Calculated properties

[DFT (PBEsol)] TaCoAl (Cmmm): ΔHf = -0.19 eV atom⁻¹
[r2SCAN meta-GGA] Ag2CuHgAs2S6 (P1): ΔHf = -0.17 eV atom⁻¹
[MACE-MPA-0 (machine-learned potential)] MgPb2Se2Te (Imm2): ΔHf = -0.66 eV atom⁻¹
[DFT-LDA] Zr4S2Se3Te3 (P3m1) (remark: doubtful: it includes the strain energy of another functional's geometry): ΔHf = -1.09 eV atom⁻¹
[DFT (PBEsol)] Hf3ZrCN3 (R3m) (remark: doubtful: it includes the strain energy of another functional's geometry): ΔHf = -1.73 eV atom⁻¹
[DFT (PBE)] HfZr3O8 (I-42m): ΔHf = -3.45 eV atom⁻¹
[DFT (PBE)] CaAl2HfO6 (P4/mmm): ΔHf = -2.87 eV atom⁻¹
[r2SCAN meta-GGA] InSc2AlN4 (I-4m2): ΔHf = -1.32 eV atom⁻¹
[r2SCAN meta-GGA] Sn4PbSTe4 (R3m) (remark: doubtful: it includes the strain energy of another functional's geometry): ΔHf = -0.34 eV atom⁻¹
[DFT (PBEsol)] Mo4SSe5Te2 (P3m1), ordered, space group P3m1, 4% unlike pairs (remark: doubtful: it includes the strain energy of another functional's geometry): ΔHf = -0.62 eV atom⁻¹
[vdW-DF-C09] MgIn2SiO6 (P-6m2): ΔHf = -2.10 eV atom⁻¹
[PET-MAD-S 1.6 (machine-learned potential)] AgCuAl2 (P-3m1): ΔHf = 0.05 eV atom⁻¹
[DFT (PBEsol)] rock salt AgCl: ΔHf = -0.43 eV atom⁻¹ [lab value: formation enthalpy -127.1 kJ/mol (298 K)]
[PBE+D3(BJ)] InGa3Se4 (P3m1): ΔHf = -0.52 eV atom⁻¹
[rev-vdW-DF2] NaScF4 (R-3m) (remark: doubtful: it includes the strain energy of another functional's geometry): ΔHf = -3.61 eV atom⁻¹
[RPBE] YSi2VO8 (I-4m2): ΔHf = -2.40 eV atom⁻¹